First-principles data

r2SCAN predicts that SnGeO4 [#47] (+4.5% uniaxial strain along [100]) has an energy relative to the unstrained cell of 21.62 meV/atom and a uniaxial stress, positive in tension of 13.87 GPa.

vdW-DF3-opt1 gives InY2Ag [P4/mmm] a bulk modulus of 71 GPa.

HLE16 gives AlPSeS2 [#12] a mean electron effective mass of 0.44 m_e.

r2SCAN gives Y4Te3Se3S [C2] a density of 5.141 g/cm³, a mean distance to the nearest neighbour of 2.812 Å, a lattice constant a of 6.957 Å, a lattice constant b of 14.00 Å, a lattice constant c of 6.918 Å and a β of the conventional cell of 105.0 °.

PBEsol gives AlNbO4 (aluminum orthoniobate) [#30] (+0.8% uniaxial strain along [100]) an energy relative to the unstrained cell of 0.614 meV/atom and a uniaxial stress, positive in tension of 2.451 GPa.

PBEsol predicts that KZn2InSe4 [I222] has a mean electron effective mass of 0.22 m_e.

PBEsol predicts that InNaH4 [#63] has a mean electron effective mass of 0.60 m_e.

r2SCAN gives ZrAl2O5 [#63] (+1% biaxial strain in the (001) plane) a lattice constant a of 3.669 Å, a lattice constant b of 9.631 Å, a lattice constant c of 10.19 Å, a density of 4.155 g/cm³, a mean distance to the nearest neighbour of 1.894 Å and a shortest distance from O to its first shell of neighbours of 1.825 Å.